Simulation summary

1. Cd2Al3CrS8 (R-3m), neutral N interstitial, 28-atom cell, from the pure elements: SevenNet-l3i5 (machine-learned potential) ΔEf 2.43 eV
2. NbWMoSi6 (Imm2), neutral Si vacancy (next to 2 Mo, 2 Nb, 5 Si and 1 W), 27-atom cell, from the pure elements: PET-OMat-S (machine-learned potential) ΔEf 2.60 eV
3. Al2 Ga3 In1 N6 (P3m1), point defect V_N^0 (site 4 of 6), supercell size: 36 atoms, reference: pure elements: WC (remark: doubtful: it includes the strain energy of another functional's geometry) ΔEf 4.39 eV
4. HfSTe, neutral S vacancy in a sheet, 36-atom cell, from the pure elements: SevenNet-0 (machine-learned potential) ΔEf 3.34 eV
5. orthorhombic platinum silicide (Pnma), point defect Si_i^0, Si-rich environment, 32 atoms per supercell: AM05 (remark: doubtful: it includes the strain energy of another functional's geometry) ΔEf 4.33 eV
6. Ni2GeO4 (Fd-3m), neutral H interstitial, 28-atom cell, from the pure elements: WC (remark: doubtful: it includes the strain energy of another functional's geometry) ΔEf 0.98 eV
7. Sb2 Se1 Te2 (P1), point defect V_Te^0 (site 1 of 4), supercell size: 30 atoms, reference: pure elements: PBE+D3(BJ) ΔEf 1.52 eV
8. Al1 Ni3 Zn2 (P4/mmm), point defect Zn_Al^0, supercell size: 24 atoms, reference: pure elements: SevenNet-0 (machine-learned potential) ΔEf 0.89 eV
9. Ag1 Au1 Ti6 (Fm-3m), point defect V_Ag^0, supercell size: 32 atoms, reference: pure elements: PBEsol (remark: doubtful: it includes the strain energy of another functional's geometry) ΔEf 2.65 eV
10. hexagonal divanadium nitride, point defect v_N^0 (site 2 of 2), N-rich environment, 27 atoms per supercell: PBEsol (remark: doubtful) ΔEf 3.83 eV
11. Sb4Se3Te3 (Pm), neutral Se-on-Sb antisite (next to 4 Se and 2 Te), 40-atom cell, from the pure elements: r2SCAN+rVV10 (remark: doubtful: it includes the strain energy of another functional's geometry) ΔEf 1.20 eV
12. C6 Ta5 Zr1 (P-3m1), point defect V_Ta^0 (site 1 of 3), supercell size: 48 atoms, reference: pure elements: r²SCAN ΔEf 5.39 eV
13. wurtzite silicon carbide, point defect V_Si^0, C-rich environment, 48 atoms per supercell: PBE ΔEf 7.26 eV
14. Cd1 Mg2 O4 Zn1 (P3m1), point defect Mg_Cd^0, supercell size: 32 atoms, reference: pure elements: PW91 (remark: doubtful: it includes the strain energy of another functional's geometry) ΔEf -3.85 eV
15. As1 Ga4 P2 Sb1 (R3m), point defect V_Ga^0 (next to 3 P and 1 Sb), supercell size: 32 atoms, reference: pure elements: PBE (remark: doubtful) ΔEf 2.63 eV
16. Al2 Ga1 Sb3 (P3m1), point defect Sb_Al^0 (site 4 of 4), supercell size: 36 atoms, reference: pure elements: PBEsol (remark: doubtful) ΔEf 1.57 eV
17. Na1 P1 Sn1 (P6_3mc), point defect P_i^0, supercell size: 24 atoms, reference: pure elements: PBE+D3 (remark: doubtful: it includes the strain energy of another functional's geometry) ΔEf 1.35 eV
18. As3 Ga1 Ti2 (P-6m2), point defect Ga_i^0, supercell size: 24 atoms, reference: pure elements: LDA (remark: doubtful: it includes the strain energy of another functional's geometry) ΔEf -0.29 eV
19. PdSeS (Pca21), neutral Pd vacancy, 24-atom cell, from the pure elements: LDA (remark: doubtful: it includes the strain energy of another functional's geometry) ΔEf 1.89 eV
20. K2TaNbO6 (Pm), neutral O vacancy (site 4 of 5), 30-atom cell, from the pure elements: BLYP (remark: doubtful: it includes the strain energy of another functional's geometry) ΔEf 5.33 eV
21. Mo2 Nb1 S8 W1 (Pmm2), point defect V_S^0 (site 1 of 4), supercell size: 24 atoms, reference: pure elements: PBEsol (remark: doubtful: it includes the strain energy of another functional's geometry) ΔEf 3.32 eV
22. orthorhombic silicon diselenide, point defect V_Se^0, 36-atom supercell at +1.5% equibiaxial strain parallel to (100), Se-rich growth conditions: PBEsol+D3(BJ) (remark: doubtful: it includes the strain energy of another functional's geometry) ΔEf 2.29 eV
23. MoVS2Se2 (P-6m2), neutral V vacancy, 24-atom cell, from the pure elements: MACE-MPA-0 (machine-learned potential) (remark: doubtful: it includes the strain energy of another functional's geometry) ΔEf 4.63 eV
24. BaSrBiCl (P4/mmm), neutral H interstitial, 32-atom cell, from the pure elements: MACE-MPA-0 (machine-learned potential) ΔEf -0.04 eV